At the r2SCAN on r2SCAN+rVV10 geometries level, a surface Zn atom (bonded to 3 O, and to F of the adsorbate; 0.1 Å above the adsorbate-free surface's top heavy atom; one of 2 alike) beside the adsorbed product of the step WF6 → WF5* + F* on bare wurtzite ZnO(10-10) (coverage 0.75 per nm²) (remark: the product may have lower forms) shows a Bader charge of Zn (ground state) of 1.34 e, a Bader charge of Zn (with the core hole, counting its charge) of 1.92 e and a range of the initial-state Zn 2p3/2 shifts over the like atoms (highest less lowest) of 0.22 eV.